Computed values

formula & symmetry & functional & result \\
\hline
AgInGeSe4 & I-4 & HSE06+D3 & calculated direct gap Eg^dir 1.93 eV; ρ 5.80 g/cm3; formation energy ΔEcp relative to the most competing phases -20 meV per atom \\
MnCd & Pm-3m & r2SCAN meta-GGA & atomic volume 18.2 Å³/atom \\